optB88-vdW run on trigonal Co3AgCu2 [P3m1, trigonal], (11-20) slab, 6.4 Å thick film finished: total magnetic moment per atom = 0.86 μ_B/atom
DFT-r2SCAN run on monoclinic ordered Cd0.25Zn0.75S0.25Te0.75 [Pm, monoclinic] finished: calculated largest eigenvalue gap in the neighborhood of the Fermi level = 1.358 eV, calculated E_gap (HOMO-LUMO) = 1.358 eV
PET-MAD-S 1.6 (machine-learned potential) run on orthorhombic TaVB3 [Cmcm, orthorhombic] finished: bulk modulus K = 254 GPa
DFT-PBEsol run on trigonal PdCuSn2 [P-3m1, trigonal] finished: cell volume per atom = 19.0 Å³/atom
DFT-HSE06 run on monoclinic ordered Sc0.5Ga0.5N [Cm, monoclinic], (010) slab, 8.4 Å thick film finished: electron affinity (EA) = 2.08 eV
DFT-PBEsol run on Mg3La4 [P2/m], neutral La vacancy (14-fold site), 28-atom cell, Mg-rich finished: formation energy = 0.99 eV
DFT-PBEsol run on tetragonal MgRuCo2C [P4/mmm, tetragonal], neutral magnesium vacancy (V(Mg)), 30-atom supercell finished: density of states N(E) averaged over approximately EF ± 0.4 eV = 1.003 states/eV per atom, spin polarization near the Fermi level = -46.08 %, total spin moment ms of the cell = 12.95 Bohr magnetons, largest single-site spin moment (m_max) = 1.004 Bohr magnetons
DFT-HSE06 run on tetragonal LaAu2GaSi [P4/nmm, tetragonal], (100) slab, 6.5 Å thick film finished: calculated energy gap = 0.00 eV